Calculated properties

formula; space group; system; functional; remark; energy referenced to the calculation started from parallel spins [meV per Fe atom]
FeRhPd2; P4/mmm; collinear up-up-down state; SCAN+rVV10; doubtful; 153.1
langasite-type Sr3Fe3Si2NbO14; -; collinear up-up-down state; r2SCAN; -; -33.81
FePd3B4; Pmm2; collinear up-up-down state; MS-B86bl; doubtful; 3.192
CsLiFeS2; Cmme; spins up-up-down; PBEsol; doubtful; 3.571
D019 Fe3Ga; P63/mmc; spins up-up-down; HSE06; doubtful; 350.5
NaFeH3; P63/mmc; spins 90° spiral; r2SCAN; doubtful; 188.1
FePdSe4; C2/m; spins up-up-down; r²SCAN+rVV10; doubtful; 23.46
TaFeTe2; P3m1; collinear up-up-down state; HSEsol; doubtful: it includes the strain energy of another functional's geometry; -122.7
SrMoFeP2; I-4m2; spins up-up-down; mBEEF; doubtful; 14.45